Simulation summary

Formula; Space group; System; Theory; Remark; Result
Hf2NiP; P21/m; (100) surface, ending in P over Hf; DFT (r2SCAN); -; out-of-plane displacement of outer phosphorus atoms (positive away from the slab centre) -0.07 Å
DyIrIn; P-62m; (11-21) surface, ending in 2 Ir over 2 Dy and, on the other side, ending in IrIn over Dy; DFT (r2SCAN); -; "average surface energy 1.21 J m⁻²; half the trace of the mean surface stress tensor (tensile positive) 1.3 N/m"
monoclinic F₈Sc₂Sr; C2/m, no. 12; S_F center, Wyckoff position 4g (0, 0.26, 0); r2SCAN with HSE06 band edges; further charges may be stable; "(+1/+3) CTL above the VBM 3.06 eV; (+1/+3) CTL below the CBM 5.04 eV; (0/+1) CTL above the VBM 3.60 eV; donor ionization energy (0/+1) 4.51 eV; acceptor ionization energy (-1/0) 4.41 eV; (-1/0) CTL below the CBM 3.70 eV"
orthorhombic GeMg₂N₄Si; Pmn2₁, no. 31; Sb_Ge center; r2SCAN with HSE06 band edges; -; PL band width W(300 K) for hole capture by the 0 state 0.73 eV
(001) tetragonal HgPd₅Se surface; P4/mmm, no. 123; a half-occupied layer of Se termination above 2 Pd; DFT (r2SCAN); -; surface formation energy 1.0 J m⁻²
(015̄) triclinic AlCu₄In₃Se₈ surface; P1, no. 1; 2 Se termination above Cu₄In₃AlSe₆, from the bulk band edges; DFT (r2SCAN); -; CBM depth below vacuum 4.8 eV
(110) monoclinic As₂GdK₃S₈ surface; C2/c, no. 15; K termination above As, from the bulk band edges; r2SCAN+rVV10; -; ionisation energy 5.8 eV
tetragonal SSr₃Te₂; I4/mmm, no. 139; V_Sr center, Wyck. 2a, frac. coords. 0 0 0; r2SCAN+rVV10 with HSE06 band edges; -; "number of unpaired electrons in the -1 charge state 1; number of unpaired electrons in the -2 charge state 0.00"
BaSn₀.₅Zr₀.₅(PO₄)₂; C2/m, no. 12; randomly mixed alloy; hybrid DFT (HSE06); -; computed electronic band gap 6.2 eV
triclinic Bi₄P₆Se₁₈; P1̄, no. 2; Hᵢ center, under the most favorable growth conditions for the defect; r2SCAN+rVV10 with HSE06 band edges; -; defect formation energy at mid-gap 0.99 eV
V6C5; P3112; neutral V vacancy, site 6c at 0.47 0.22 0.25, V-rich; DFT (r2SCAN); -; E_f 4.2 eV
(111) NaCl-type AmSb surface; -; a half-occupied layer of Am termination above Sb; r2SCAN+rVV10; -; sphere-integrated magnetic moment of the topmost americium atoms 6.56 μ_B
wurtzite AlN; -; Hf_Al–V_N complex; hybrid DFT (HSE06); "Hf_Al–v_N(+4) may not be converged; at or just beyond a band edge in HSE06"; "(+3/+4) CTL above the VBM -0.13 eV; (+3/+4) CTL below the CBM 5.72 eV"
(001) monoclinic Ge₆La₄Mg₇ surface; C2/m, no. 12; Mg termination above LaMg and, on the other side, LaMg termination above Ge; DFT (r2SCAN); -; "average surface energy 0.93 J m⁻²; half the trace of the mean surface stress tensor (tensile positive) 1.1 N/m"
(110) tetragonal Ga₃Nb₅ surface; I4/mcm, no. 140; a half-occupied layer of Ga termination above 2 Nb; DFT (r2SCAN); -; surface formation energy 2.4 J m⁻²
(001) orthorhombic Ca₄Mn₂O₇ surface; Cmce, no. 64; O termination above Ca₂MnO₂, from the bulk band edges; hybrid DFT (HSE06); -; ionisation energy 5.5 eV
monoclinic Cd₂HgS₃; Cc, no. 9; V_Cd center, under growth conditions most conducive to the defect, on the 4a site at (0.5, 0.08, 0.5); r2SCAN+rVV10 with HSE06 band edges; further charges may be stable; "formation energy at the VBM for charge state +4 0.75 eV; formation energy at the VBM for charge state +3 0.86 eV; formation energy at the VBM for charge state +2 0.86 eV; formation energy at the VBM for charge state 0 1.90 eV; formation energy at the VBM for charge state -2 3.62 eV"
(101̄1) trigonal As₂Be₂Ca surface; P3̄m1, no. 164; Be termination above As, from the bulk band edges; DFT (r2SCAN); -; CBM depth below vacuum 2.8 eV
monoclinic IrSe₄Te; C2/m, no. 12; -; r2SCAN+rVV10; -; "bulk layer spacing d 5.39 Å; shortest interlayer contact 3.17 Å"
YCrO4; I41/amd; (101) surface, ending in Y over 2 O; DFT (r2SCAN); -; out-of-plane displacement of outer yttrium atoms (positive away from the slab centre) -0.40 Å
La3Y2ScTe6; C2/m; (001) surface, ending in La over Te; r2SCAN+rVV10; -; E_vac − EF 3.0 eV
Ga5As3S3; Pmm2; Ni on Ga's site, site 1a at 0 0 0; r2SCAN with HSE06 band edges; -; PL band width W(300 K) for electron capture by the 0 state 0.26 eV
wurtzite BeO; P6₃mc, no. 186; V_Be–V_Be complex; DFT (r2SCAN); v_Be–v_Be can rearrange into a lower defect; "binding energy Eb ((V_Be-V_Be)⁰ formed from V_Be⁰ + V_Be⁰, positive if bound) 0.41 eV; binding energy Eb ((V_Be-V_Be)⁻¹ formed from V_Be⁻¹ + V_Be⁰, positive if bound) 0.46 eV; binding energy Eb ((V_Be-V_Be)⁻² formed from V_Be⁻¹ + V_Be⁻¹, positive if bound) -0.14 eV"
orthorhombic InS₃Sb; Pnma, no. 62; Sb_In center; r2SCAN+rVV10 with HSE06 band edges; further charges may be stable; "(+1/+2) CTL above the VBM 0.95 eV; (+1/+2) CTL below the CBM 1.19 eV; (0/+1) CTL above the VBM 0.95 eV; donor ionization energy (0/+1) 1.18 eV"
alpha-GeSe; Pnma; As on Ge's site; r2SCAN+rVV10 with HSE06 band edges; -; "(-1/+1) CTL above the VBM 0.93 eV; (-1/+1) CTL below the CBM 0.43 eV"
tetragonal GaN₄PZn₂; I4̄, no. 82; C_N center; r2SCAN with HSE06 band edges; -; "zero-phonon line for electron capture in charge state 0 2.35 eV; reorganization energy for electron capture by the q = 0 defect 0.57 eV; mean phonon energy of the q → q − 1 electron-capture transition with q = 0 75 meV; lower limit of the Huang-Rhys parameter for electron capture at q = 0 7.5; classical NMP barrier (e⁻ capture, initial charge state 0) 1.40 eV; peak emission energy Eem for electron capture at charge 0 (if radiative) 1.78 eV"
cubic C; Fd3̄m, no. 227; Al_C–As_C complex; DFT (r2SCAN); -; "(+1/+2) CTL above the VBM 0.13 eV; (0/+1) CTL above the VBM 0.76 eV"
Gd2Ge2O7; C2/m; (010) surface, ending in Gd over 2 O; DFT (r2SCAN); -; computed E_gap at the surface 3.99 eV
Mo9Se11; Cmcm; Mo and Se on each other's sites, charge: 0; DFT (r2SCAN); ends as another defect, in which an exchanged atom lies far from the site that it was given; formation energy of a close antisite pair 3.72 eV
(011̄2) rhombohedral F₆WZn surface; R3̄, no. 148; a half-occupied layer of F termination above 2 F and ZnW, from the bulk band edges; r2SCAN+U; -; ionisation energy 7.3 eV
(101̄0) trigonal CsO₈S₂V surface; P3̄, no. 147; O termination above SO; r2SCAN+U; -; surface formation energy 0.4 J m⁻²
monoclinic BiHO₆Se₂; Cc, no. 9; Zr_Bi center; r2SCAN+rVV10 with HSE06 band edges; -; "(-1/+1) CTL above the VBM 2.62 eV; (-1/+1) CTL below the CBM 2.26 eV"